{"formula": "alpha-Al₂O₃", "case": "Cd_{Al} center", "xc": "HSE06", "remark": "this charge state isn't settled", "distance from the Cd atom to its nearest neighbour, O (charge +1) [Å]": 2.03, "displacement of the Cd atom from the lattice site (charge +1) [Å]": 0.07, "distance from the Cd atom to its nearest neighbour, O (charge -1) [Å]": 2.04, "displacement of the Cd atom from the lattice site (charge -1) [Å]": 0.29}
{"formula": "GaInO₄Zn", "sg": "R3m, no. 160", "case": "Cd_{Ga} center", "xc": "r2SCAN", "distance from the Cd atom to its nearest neighbour, O (charge 0) [Å]": 2.09, "displacement of the Cd atom from the lattice site (charge 0) [Å]": 0.00, "distance from the Cd atom to its nearest neighbour, O (charge -1) [Å]": 2.16, "displacement of the Cd atom from the lattice site (charge -1) [Å]": 0.05}
{"formula": "baddeleyite (O₂Zr)", "case": "Cd_{Zr} center", "xc": "r2SCAN", "distance from the Cd atom to its nearest neighbour, O (charge -1) [Å]": 2.15, "displacement of the Cd atom from the lattice site (charge -1) [Å]": 0.07}